Formula & Space group & Case & Method & Remark & Result \\
\hline
ordered In0.25Al0.75P & Pmm2, #25 & - & B1WC & - & volume 21.3 Å³/atom \\
RbMgBi & P4/nmm, #129 & -2.25% biaxial (110) strain at constant perpendicular cell length & PET-OMat-S (machine-learned potential) & - & frequency of the lowest Γ-point optical mode (negative values denote imaginary frequencies) 48.74 cm-1 \\
W2Pt & I4/mcm & on the lattice of W2Co & MACE-MPA-0 (machine-learned potential) & - & frequency of the lowest Γ-point optical mode (negative values denote imaginary frequencies) 57.63 cm-1 \\
Pb4Se2TeS & Cm & - & DFT (LDA) & doubtful: the gap is so narrow that the bands may be inverted & electron effective mass 0.11 m_0 \\
InGa4PSb4 & R3m & - & hybrid DFT (HSE06) & - & E_form -0.21 eV atom⁻¹ \\
Ca2Pt3Au & R-3m, #166 & - & DFT-PBEsol & - & single-crystal elastic constant C33 224.5 GPa; single-crystal elastic constant C44 48.87 GPa; Poisson's ratio (Hill) 0.313; longitudinal acoustic velocity (polycrystalline average) 4.117 km/s; polycrystalline transverse sound velocity 2.146 km/s; elastic-constant Debye temperature TD 268.8 K \\
ZrAu & P4/nmm, #129 & - & DFT (r2SCAN) & - & volume 19.9 Å³/atom \\
CuAgGe2N2O2 & Pm, #6 & - & DFT (r2SCAN) & - & mh* (harmonic average over directions) 1.081 m_0; highest Gamma-point phonon wavenumber of the calculated cell 900.8 cm-1; excess enthalpy over a mechanical mixture of Pmc21 CuGeNO and Pmc21 AgGeNO -10.96 meV per atom \\
MgZnSeTe & Cc, #9 & - & DFT-PBEsol & - & E_form -0.76 eV atom⁻¹ \\
BaPtZnIn & Cm & - & DFT (r2SCAN) & - & electronic density of states near the Fermi level (within about 0.4 eV) 0.527 states/eV per atom \\
ScAl2Ga2N5 & R3m & - & hybrid DFT (HSE06) & - & calculated energy gap 3.62 eV \\
NbAgRu & P63/mmc, #194 & - & MACE-MPA-0 (machine-learned potential) & - & frequency of the lowest Γ-point optical mode (negative values denote imaginary frequencies) -57.40 cm-1 \\
SrGeS2 & R-3m & - & hybrid DFT (HSE06) & - & crystallographic density Dx 3.911 g/cm³; average nearest-neighbor distance 2.838 angstrom; length of lattice vector a 4.070 angstrom; lattice constant c 19.93 angstrom; ⟨dNN⟩ (Ge site, 6-fold coordination) 2.796 angstrom \\
V2Au & P-1, #2 & - & hybrid DFT (HSE06) & - & volume 14.5 Å³/atom \\
CdMg3ZnS2Te3 & Cm, #8 & -1.6% (001) biaxial strain & hybrid DFT (HSE06) & - & calculated energy gap 2.10 eV \\
Mg4HgS2Se3 & R3m, #160 & - & DFT-PBEsol & - & calculated Eg^dir 0.780 eV \\
NaGeAs & R3m, #160 & - & SevenNet-l3i5+D3(BJ) (machine-learned potential) & - & single-crystal elastic constant C44 13.82 GPa; Poisson's ratio (Hill) 0.264; longitudinal acoustic velocity (polycrystalline average) 3.410 km/s; polycrystalline transverse sound velocity 1.932 km/s; elastic-constant Debye temperature TD 225.7 K \\
SrCd2C3N6 & C2/m, #12 & - & DFT (r2SCAN) & - & longitudinal acoustic velocity (polycrystalline average) 5.171 km/s; polycrystalline transverse sound velocity 2.201 km/s; elastic-constant Debye temperature TD 304.4 K \\
4H-SnS2 & - & [0001]–[1-100] shear strain: +3.6% & r2SCAN+D3(BJ) & - & strain energy 0.861 meV per atom; shear stress 0.321 GPa \\
cubic SrF2 & Fm-3m, #225 & - & B3LYP & - & calculated energy gap 9.23 eV \\
Ti4MoWC4 & Pm, #6 & - & DFT (r2SCAN) & - & shortest Ti–X distance (X in the first shell) 2.090 angstrom; first-shell Ti bond distance (max.) 2.188 angstrom \\
Pd5Ag3 & Cmmm & +0.8% uniaxial strain along [010] & HISS & - & electronic density of states near the Fermi level (within about 0.2 eV) 0.386 states/eV per atom; strain energy 0.243 meV per atom; uniaxial stress σ (positive in tension) 0.766 GPa \\
YLa2Al2 & Cmmm & - & DFT-PBEsol & - & electronic density of states near the Fermi level (within about 0.2 eV) 1.490 states/eV per atom; polycrystalline shear modulus in the Voigt-Reuss-Hill approximation 19.28 GPa; Young's modulus E in the Hill approximation 50.17 GPa; Drude ħω_p (rms average over x, y and z) 3.045 eV; direction-averaged resistivity scaling figure of merit (ρ0λ) 15.16 10⁻¹⁶ Ω m²; Poisson's ratio (Hill) 0.301 \\
AlW4 & I4/m, #87 & - & r2SCAN+SOC & - & electronic density of states near the Fermi level (within about 0.2 eV) 0.474 states/eV per atom \\
GaAl3P2Sb2 & R3m, #160 & [11-20]–[1-100] shear strain: +3.6% & DFT-PBEsol & - & strain energy 3.030 meV per atom; shear stress 1.219 GPa \\
LaAuZn3 & I4mm, #107 & - & DFT (r2SCAN) & - & crystallographic density Dx 8.798 g/cm³; average nearest-neighbor distance 2.694 angstrom; length of lattice vector a 4.260 angstrom; ⟨dNN⟩ (La site, 16-fold coordination) 3.386 angstrom \\
Ir6Zn3Al2Ga & Immm & +1.2% shear strain between [001] and [010] & DFT-PBEsol & - & electronic density of states near the Fermi level (within about 0.4 eV) 0.314 states/eV per atom; strain energy 0.809 meV per atom; shear stress 1.607 GPa \\
TiNbC2 & Pmm2, #25 & - & LDA (VWN) & - & electronic density of states near the Fermi level (within about 0.2 eV) 0.844 states/eV per atom; mean magnitude of the group velocity on the Fermi surface 2.632 10⁵ m/s \\
ScSnTe & P4/nmm & at 1 GPa & DFT (r2SCAN) & without LO-TO splitting & highest phonon wavenumber at q = 0 (without LO–TO splitting) 193 cm-1 \\
PtCuGa2 & I-4m2 & - & DFT (r2SCAN) & - & electronic density of states near the Fermi level (within about 0.2 eV) 0.225 states/eV per atom; mean magnitude of the group velocity on the Fermi surface 8.462 10⁵ m/s \\
ordered Sn0.5Ge0.5O2 & Pmmm, #47 & uniaxial strain ∥ [100]: +1.5% & hybrid DFT (HSE06) & - & first-shell Sn bond distance (max.) 2.054 angstrom; average transverse strain -0.540 % \\
Li2H6PtO6 & P-3 & -2.25% biaxial strain in the (0001) plane & r2SCAN+D3(BJ) & - & frequency of the lowest Γ-point optical mode (negative values denote imaginary frequencies) 185.2 cm-1 \\